Calculated properties

Crystal, System, Theory, Remark, IAO partial charge on Si in the ground state [e]
SiO2/Si(001), "Si atom (bonded to 3 Si at 2.34 to 2.40 Å and 1 As at 2.39 Å; bonded to the added As; 1.9 Å into the Si from the interface) at a Si dangling bond (backed by three Si, a model of the Pb1 centre) with As in place of the Si (charge 0; 0.5 Å into the Si from the interface) in a stack", HSE06, one small model of the interface, -0.01
Hf0.5Zr0.5O2 on SiO2/Si(001), Si atom (bonded to 1 H at 1.45 Å and 3 O at 1.61 to 1.71 Å; bonded to the added H; 1.2 Å into the amorphous SiO2 from the SiO2/Hf0.5Zr0.5O2 interface nearest the channel's lower face) at interstitial H (charge -1; 2.2 Å into the amorphous SiO2 from the SiO2/Hf0.5Zr0.5O2 interface nearest the channel's lower face) in a stack, HSE06, one small model of the interface, 1.51
nitrided SiO2 on the polar faces of 4H-SiC, Si atom (bonded to 4 O at 1.57 to 1.79 Å; 2.8 Å from the defect's centre; 5.0 Å into the amorphous SiO2 from the interface at the C face (000-1) of 4H-SiC) at an O vacancy (charge +2; 2.3 Å into the amorphous SiO2 from the interface at the C face (000-1) of 4H-SiC) in a stack, HSE06, one small model of the interface, 1.84
(001)-oriented monoclinic HfO2 on amorphous SiO2, Si atom (bonded to 4 O at 1.58 to 1.70 Å; 1.8 Å from the defect's centre; 1.1 Å into the amorphous SiO2 from the interface) at an O vacancy (charge +2; 0.6 Å into the amorphous SiO2 from the interface) in a stack, HSE06, one small model of the interface; atoms move off their sites, 1.78
pseudomorphic Si0.5Ge0.5 on Si(001), Si atom (bonded to 4 Si at 2.34 to 2.35 Å; 2.6 Å from the defect's centre; 7.5 Å into the Si from the interface) at interstitial H (charge -1; 7.3 Å into the Si from the interface) in a stack, HSE06, one small model of the interface, -0.01
amorphous InGaZnO4 with an amorphous SiO2 overlayer (model #2), Si atom (bonded to 3 O at 1.62 to 1.63 Å and 1 Si at 2.37 Å; 1.2 Å from the defect's centre; 5.2 Å into the amorphous SiO2 from the interface) at an O vacancy (charge 0; 5.7 Å into the amorphous SiO2 from the interface) in a stack, HSE06, one small model of the interface, 1.40